First-principles data

Crystal & Symmetry & Case & Theory & Remark & Result \\
\hline
PtMn8 & I4/mmm & - & DFT (PBEsol) & - & reflectance (589 nm) 71.33 %; real refractive index (589 nm) 3.976; imaginary part of the refractive index at 589 nm 5.542; real refractive index (193 nm) 1.010; imaginary part of the refractive index at 193 nm 2.222 \\
Sn1 Te2 & P-3m1 & - & DFT (PBEsol) & - & unit-cell parameter a 4.279 Å; lattice constant c 5.704 Å; density 6.865 g/cm3; average nearest-neighbor distance ⟨d_NN⟩ 3.030 Å \\
perovskite MgGeO3 & Pnma & - & r2SCAN meta-GGA & - & conduction-band effective mass 0.40 m₀ \\
Ru1 Ti3 & Pm-3n & - & DFT-LDA & doubtful: the cell is unstable against strain in DFT & elastic stiffness coefficient c11 155.5 GPa; elastic stiffness coefficient c12 188.9 GPa; elastic stiffness coefficient c44 -318.7 GPa \\
Hf2 O8 Si1 Zr1 & P-42m & - & DFT-LDA & doubtful & hole effective mass m_h* harmonically averaged over directions 2.748 m₀ \\
Co3 Fe1 Mn1 Ni2 Pt1 & P2/m & +3.6% biaxial strain in (001), no Poisson relaxation & HSE06 hybrid DFT & - & computed E_gap 0.00 eV \\
Cd1 Cl6 Cs1 Y1 & P312 & - & r2SCAN meta-GGA & - & elastic stiffness coefficient c33 14.42 GPa; elastic stiffness coefficient c44 6.32 GPa; ν_VRH 0.340; isotropic aggregate V_P 2.809 km s⁻¹; transverse acoustic velocity v_T in polycrystalline form 1.385 km s⁻¹; Debye temperature (elastic) 141.1 K \\
Ac1 Cs1 Se2 & P6_3/mmc & - & HSEsol & - & conduction-band effective mass 0.51 m₀ \\
ordered Sr0.5Ca0.5F2 & P4/mmm & (001) plane strained biaxially by -1% & DD-RSH-CAM & - & computed E_g^dir 13.20 eV \\
Na1 P1 Rb2 & P6_3/mmc & - & SevenNet-0 (machine-learned potential) & - & mean atomic volume 34.8 Å^3/atom \\
Co1 Ir2 Ru1 & Pmmm & 120° magnetic spiral & DFT (PBEsol) & doubtful & magnetization M 0.00 Bohr magnetons per atom \\
Cu1 Sb2 Sn1 & I-42d & +1.5% biaxial strain in (001), no Poisson relaxation & HSE06 hybrid DFT & - & electronic DOS in a window of about ±0.2 eV centered on the Fermi energy 0.475 states/eV per atom \\
Cd1 Na6 S4 & P6_3mc & - & DFT (PBEsol) & - & mean atomic volume 22.6 Å^3/atom \\
Ge1 O8 Si2 Ti1 & Pm & - & rigid-ion Morse (force field) & without LO-TO splitting & highest-frequency Γ mode without LO–TO splitting 979 cm^-1 \\
Cs2 Ni1 Rh2 S4 & Cmme & - & PET-OMat-S (machine-learned potential) & - & highest Gamma-point phonon wavenumber of the calculated cell 376.0 cm^-1; E − E(Fmmm ordering) 0.414 meV atom⁻¹ \\
Ba2 O7 Sn2 Sr1 & I4/mmm & pressurized to 5 GPa & DFT (PBEsol) & - & mean atomic volume 14.4 Å^3/atom \\